Calculated properties

## Ti5Si3 (space group P63/mcm), 0.2 at.% excess Si
r2SCAN + dilute-defect thermodynamics results
remark: this method missed its lab check on diffusion in compounds
in-plane (⟂ c) effective diffusion activation energy at 300 °C, Ti vacancy mechanism, including formation and migration terms: 4.89 eV

## TiSi₂ (space group Cmcm, No. 63), 0.2 at.% excess Ti
PBEsol + dilute-defect thermodynamics results
remark: the same calculation in r2SCAN missed its lab check on diffusion in compounds; a lower path may exist
effective diffusion activation energy along [100] at 300 °C, Ti vacancy mechanism, sum of formation and migration energies: 6.58 eV
effective Ea of diffusion by the divacancy mechanism at 300 °C, a direction, sum of formation and migration energies: 5.12 eV
apparent activation energy of a-axis diffusion by the Ti interstitial mechanism at 300 °C, including defect formation and migration: 5.52 eV